Computed values

Calculations on AcAuGa6 in P4/mmm with r²SCAN yield a wavelength (dip in reflectance) of 720 nm and a reflectance (dip in reflectance) of 56 %.
With r²SCAN, we obtain for Hf6AlBi2 in P-62m, #189 a wavelength (dip in reflectance) of 450 nm and a reflectance (dip in reflectance) of 39 %.
Calculations on BaPdH4 in Cmcm, #63 with r²SCAN yield a wavelength (dip in reflectance) of 420 nm and a reflectance (dip in reflectance) of 13 %.
With r²SCAN, we obtain for Y2Pt4GaAl in P-3m1, #164 a wavelength (dip in reflectance) of 400 nm and a reflectance (dip in reflectance) of 39 %.
With r2SCAN+rVV10, we obtain for HfSe5 in Cmcm a wavelength (dip in reflectance) of 700 nm and a reflectance (dip in reflectance) of 41 %.
With r²SCAN, we obtain for TiNbC2 in P4/mmm, #123 a wavelength (dip in reflectance) of 690 nm and a reflectance (dip in reflectance) of 34 %.
With r2SCAN+rVV10, we obtain for La3TeS2 in P-3m1, #164 a wavelength (dip in reflectance) of 540 nm and a reflectance (dip in reflectance) of 15 %.
Calculations on Ba2PdIn2 in C2/m, #12 with r²SCAN yield a wavelength (dip in reflectance) of 410 nm and a reflectance (dip in reflectance) of 42 %.
Calculations on La2Pd3CuSb4 in P-4m2, #115 with r²SCAN yield a wavelength (dip in reflectance) of 740 nm and a reflectance (dip in reflectance) of 46 %.
With r²SCAN, we obtain for LaScTaIr2 in I-4m2, #119 a wavelength (dip in reflectance) of 460 nm and a reflectance (dip in reflectance) of 43 %.
Calculations on Pt2S3 in R-3m, #166 with r2SCAN+rVV10 yield a wavelength (dip in reflectance) of 720 nm and a reflectance (dip in reflectance) of 46 %.
With r²SCAN, we obtain for Sc3Mg3Rh2 in P-62m a wavelength (dip in reflectance) of 400 nm and a reflectance (dip in reflectance) of 43 %.